Calculated properties

Formula	Space group	Case	Theory	Remark	Result
NiCo₃	P6₃/mmc	W replacing Ni (W_Ni), 1/6 substitution	GGA-PBEsol	-	lattice constant a 4.950 Å; lattice constant c 3.981 Å; mean distance from the doped site to its 12 nearest neighbours 2.501 Å; change in volume per atom 1.712 %
Hf2Si	-	(10-10) film, about 12 Å thick, with Ti for the outermost Hf	GGA-PBEsol	-	mean distance to the nearest neighbour 2.678 Å; height between the outermost atoms 10.49 Å; distance from a replaced site to the nearest atom of the rest of the film 2.645 Å
MoCs₂OCl₅	I4mm	(100) facet, 7.2 Å slab	r²SCAN	-	electron affinity 4.30 eV
SrMgAg	-	(100) film, about 9 Å thick (on the ordered crystal's own axes), with Cd for the outermost Ag	HSE	-	theoretical band gap 0.00 eV
Ru₃VSi₂	P4/mmm	(110) facet, 8.2 Å slab	rMS-RPBEl	doubtful: it includes the strain energy of another functional's geometry	surface energy 2.08 J/m2
Al₃Cu₂PdZr₃	P6̄2m	Au replacing Cu (Au_Cu), 1/12 substitution	HSE	-	density of states within about 0.4 eV of the Fermi level 0.397 states/eV per atom
CoLaGe₃	I4mm	(100) facet, 4.3 Å slab	HSE	-	work function 4.18 eV
VTi₂Si₂	P4/mbm	(100) facet, 9.6 Å slab	LDA	doubtful: it includes the strain energy of another functional's geometry	surface energy 3.03 J/m2
Zn₃GeSb₄	I4̄2m	neutral interstitial C atom (Cᵢ), 32-atom supercell, referenced to the pure elements	HSE	doubtful: it includes the strain energy of another functional's geometry	defect formation energy 2.56 eV
ThP₂S₆	P4₂/m	neutral vacancy on the S sublattice (V_S) (2-fold site), 36-atom supercell, referenced to the pure elements	HSE	-	defect formation energy 1.23 eV
Ba2BiI	R-3m	(11-20) surface, 12.6 Å film	r²SCAN	-	mean distance to the nearest neighbour 3.476 Å; distance between the film's outermost nuclei 10.40 Å; shortest distance between two atoms 3.389 Å
GaCuMg₄	C2/c	neutral Mg self-interstitial (Mgᵢ), supercell of 24 atoms	LDA	-	density of states within about 0.4 eV of the Fermi level 0.350 states/eV per atom
WNb₈	I4/mmm	(110) facet, 6.9 Å slab	r²SCAN	-	density of states within about 0.2 eV of the Fermi level 1.179 states/eV per atom
CuPt₇Ni	Imm2	-	SOGGA	-	density of states within about 0.4 eV of the Fermi level 1.524 states/eV per atom
GaRh₂Sc₄	R3̄m	Al replacing Ga (Al_Ga), 1/4 substitution	HSE	-	density of states within about 0.4 eV of the Fermi level 0.426 states/eV per atom
inverse perovskite InTi₃N	-	Bi replacing In (Bi_In), 1/8 substitution	SOGGA	doubtful: it includes the strain energy of another functional's geometry	substitution energy 1.36 eV
AlTiLaGe₂	I4̄m2	(100) facet, 4.1 Å slab	r²SCAN	-	mean distance to the nearest neighbour 2.646 Å; distance between the film's outermost nuclei 3.931 Å; shortest distance between two atoms 2.513 Å
Zn₃MgSeTe₃	R3m	As replacing Se (As_Se), 1/4 substitution	MGGAC	doubtful: the moment doesn't fit the electron count, so bands are partly filled on this k-mesh	net spin moment of the cell 0.601 μB; largest spin moment on one atom 0.086 μB
AsP	C2/m	-	vdW-DF	doubtful: it includes the strain energy of another functional's geometry	energy of formation 0.09 eV/atom
Mo₃TaTi₂	P3m1	(112̄0) facet, 9.1 Å slab	HSEsol	-	theoretical band gap 0.00 eV
rhombohedral CuScO₂	-	Bi replacing Cu (Bi_Cu), 1/7 substitution	GGA-PBEsol	doubtful: differences from other cells or methods may come from unequal k-meshes, smearings or other settings	largest spin moment on one atom 0.197 μB
Mo₃V₈Ti	P3m1	-	r²SCAN+SOC	-	density of states within about 0.4 eV of the Fermi level 0.731 states/eV per atom
Pt₃RuSr₂Ge₄	P4̄m2	neutral Pt self-interstitial (Ptᵢ), supercell of 30 atoms	r²SCAN	-	density of states within about 0.4 eV of the Fermi level 0.367 states/eV per atom
NbZrHf₂N₄	R3̄m	-	r²SCAN+D3(BJ)	-	density of states within about 0.2 eV of the Fermi level 0.331 states/eV per atom